BeTe (space group R-3m) | r2SCAN+rVV10 | monolayer IP: 4.99 eV | electron affinity (EA) of a single layer: 2.63 eV | layer thickness z_max − z_min from atomic coordinates: 3.41 angstrom | layer strain upon isolation from the bulk: 0.0 % | bulk interlayer spacing: 7.55 angstrom | shortest interlayer contact distance d_min: 4.14 angstrom
LiPaBr4 (space group C2/m, No. 12) | r2SCAN+rVV10 | monolayer IP: 4.38 eV | electron affinity (EA) of a single layer: 3.80 eV | monolayer total magnetic moment: 2 μB per formula unit | layer thickness z_max − z_min from atomic coordinates: 3.56 angstrom | bulk interlayer spacing: 6.51 angstrom | shortest interlayer contact distance d_min: 3.77 angstrom
Cd2SnBr6 (space group C2/m) | r2SCAN+rVV10 | monolayer IP: 6.54 eV | electron affinity (EA) of a single layer: 3.43 eV | layer thickness z_max − z_min from atomic coordinates: 3.34 angstrom | bulk interlayer spacing: 6.32 angstrom | shortest interlayer contact distance d_min: 3.68 angstrom
Pb3O2(SeO3) (space group Cmc21, No. 36) | r2SCAN+rVV10 | monolayer IP: 5.74 eV | electron affinity (EA) of a single layer: 2.18 eV | layer thickness z_max − z_min from atomic coordinates: 5.18 angstrom | bulk interlayer spacing: 5.32 angstrom | shortest interlayer contact distance d_min: 2.84 angstrom
SbPO4 (space group P21/m, No. 11) | r2SCAN+rVV10 | monolayer IP: 6.98 eV | electron affinity (EA) of a single layer: 1.95 eV | layer thickness z_max − z_min from atomic coordinates: 3.13 angstrom | bulk interlayer spacing: 5.05 angstrom | shortest interlayer contact distance d_min: 2.88 angstrom
CaNp2Cl8 (space group C2/m, No. 12) | r2SCAN+rVV10 | monolayer IP: 5.80 eV | electron affinity (EA) of a single layer: 3.93 eV | layer thickness z_max − z_min from atomic coordinates: 4.02 angstrom | bulk interlayer spacing: 5.85 angstrom | shortest interlayer contact distance d_min: 3.56 angstrom
CdSn2Cl6 (space group C2/m, No. 12) | r2SCAN+rVV10 | monolayer IP: 7.07 eV | electron affinity (EA) of a single layer: 3.61 eV | layer thickness z_max − z_min from atomic coordinates: 3.15 angstrom | bulk interlayer spacing: 5.09 angstrom | shortest interlayer contact distance d_min: 3.39 angstrom
MnSn2I6 (space group P-31m, No. 162) | r2SCAN+U+rVV10 | monolayer IP: 5.90 eV | electron affinity (EA) of a single layer: 3.39 eV | layer thickness z_max − z_min from atomic coordinates: 3.53 angstrom | layer strain upon isolation from the bulk: 0.0 % | bulk interlayer spacing: 6.95 angstrom | shortest interlayer contact distance d_min: 4.16 angstrom
BiUSe4 (space group C2/m, No. 12) | r2SCAN+rVV10 | monolayer IP: 6.40 eV | electron affinity (EA) of a single layer: 5.32 eV | layer thickness z_max − z_min from atomic coordinates: 3.14 angstrom | layer strain upon isolation from the bulk: -0.2 % | bulk interlayer spacing: 6.13 angstrom | shortest interlayer contact distance d_min: 3.84 angstrom
CoPt3O8 (space group R-3m, No. 166) | r2SCAN+rVV10 | monolayer IP: 7.53 eV | electron affinity (EA) of a single layer: 6.95 eV | monolayer total magnetic moment: 1 μB per formula unit | layer thickness z_max − z_min from atomic coordinates: 1.97 angstrom | layer strain upon isolation from the bulk: -0.3 % | bulk interlayer spacing: 4.25 angstrom
VTe2 (space group P-6m2, No. 187) | r2SCAN+rVV10 | monolayer IP: 5.32 eV | electron affinity (EA) of a single layer: 4.97 eV | monolayer total magnetic moment: 1 μB per formula unit | layer thickness z_max − z_min from atomic coordinates: 3.47 angstrom | layer strain upon isolation from the bulk: -0.6 % | bulk interlayer spacing: 6.86 angstrom
AlTe (space group Fmm2) | r2SCAN+rVV10 | monolayer IP: 5.59 eV | electron affinity (EA) of a single layer: 3.49 eV | layer thickness z_max − z_min from atomic coordinates: 5.10 angstrom | bulk interlayer spacing: 8.80 angstrom | shortest interlayer contact distance d_min: 4.23 angstrom
HgReO4 (space group P21/c, No. 14) | r2SCAN+rVV10 | monolayer IP: 8.44 eV | electron affinity (EA) of a single layer: 5.01 eV | layer thickness z_max − z_min from atomic coordinates: 6.69 angstrom | bulk interlayer spacing: 5.09 angstrom | shortest interlayer contact distance d_min: 2.60 angstrom
Hf2ZrS6 (space group C2/m, No. 12) | r2SCAN+rVV10 | monolayer IP: 6.74 eV | electron affinity (EA) of a single layer: 5.18 eV | layer thickness z_max − z_min from atomic coordinates: 2.88 angstrom | layer strain upon isolation from the bulk: 0.0 % | bulk interlayer spacing: 6.01 angstrom | shortest interlayer contact distance d_min: 3.75 angstrom
Bi3B5O12 (space group Pnma) | r2SCAN+rVV10 | monolayer IP: 8.26 eV | electron affinity (EA) of a single layer: 4.12 eV | layer thickness z_max − z_min from atomic coordinates: 9.93 angstrom | bulk interlayer spacing: 9.22 angstrom | shortest interlayer contact distance d_min: 2.75 angstrom
Tl2TeO3 (space group P21/c) | r2SCAN+rVV10 | monolayer IP: 5.21 eV | electron affinity (EA) of a single layer: 1.93 eV | layer thickness z_max − z_min from atomic coordinates: 3.50 angstrom | bulk interlayer spacing: 5.51 angstrom | shortest interlayer contact distance d_min: 2.94 angstrom
Pt2TeS6 (space group P-31m, No. 162) | r2SCAN+rVV10 | monolayer IP: 5.47 eV | electron affinity (EA) of a single layer: 4.70 eV | layer thickness z_max − z_min from atomic coordinates: 2.74 angstrom | layer strain upon isolation from the bulk: -0.4 % | bulk interlayer spacing: 5.69 angstrom | shortest interlayer contact distance d_min: 3.42 angstrom
RaPb2I6 (space group C2/m, No. 12) | r2SCAN+rVV10 | monolayer IP: 6.76 eV | electron affinity (EA) of a single layer: 3.57 eV | layer thickness z_max − z_min from atomic coordinates: 3.90 angstrom | bulk interlayer spacing: 6.92 angstrom | shortest interlayer contact distance d_min: 4.01 angstrom
CrPaTe4 (space group C2/m, No. 12) | r2SCAN+rVV10 | monolayer IP: 5.63 eV | electron affinity (EA) of a single layer: 4.65 eV | layer thickness z_max − z_min from atomic coordinates: 3.56 angstrom | layer strain upon isolation from the bulk: 0.0 % | bulk interlayer spacing: 6.80 angstrom | shortest interlayer contact distance d_min: 3.96 angstrom
MnSnI4 (space group C2/m) | r2SCAN+U+rVV10 | monolayer IP: 5.75 eV | electron affinity (EA) of a single layer: 3.22 eV | layer thickness z_max − z_min from atomic coordinates: 3.58 angstrom | layer strain upon isolation from the bulk: 0.0 % | bulk interlayer spacing: 6.90 angstrom | shortest interlayer contact distance d_min: 4.11 angstrom
LiHgOCl (space group Pmma, No. 51) | r2SCAN+rVV10 | monolayer IP: 6.14 eV | electron affinity (EA) of a single layer: 5.97 eV | layer thickness z_max − z_min from atomic coordinates: 8.20 angstrom | bulk interlayer spacing: 8.79 angstrom | shortest interlayer contact distance d_min: 2.90 angstrom
Ge3TeSe2 (space group Cmc21, No. 36) | r2SCAN+rVV10 | monolayer IP: 5.26 eV | electron affinity (EA) of a single layer: 3.65 eV | layer thickness z_max − z_min from atomic coordinates: 2.20 angstrom | bulk interlayer spacing: 5.52 angstrom | shortest interlayer contact distance d_min: 3.71 angstrom
Ag2PtBr8 (space group C2/m, No. 12) | r2SCAN+rVV10 | monolayer IP: 6.77 eV | electron affinity (EA) of a single layer: 5.59 eV | layer thickness z_max − z_min from atomic coordinates: 3.53 angstrom | bulk interlayer spacing: 4.99 angstrom | shortest interlayer contact distance d_min: 3.71 angstrom
Te2SeO7 (space group Pmn21, No. 31) | r2SCAN+rVV10 | monolayer IP: 8.49 eV | electron affinity (EA) of a single layer: 4.76 eV | layer thickness z_max − z_min from atomic coordinates: 9.52 angstrom | bulk interlayer spacing: 7.37 angstrom | shortest interlayer contact distance d_min: 2.81 angstrom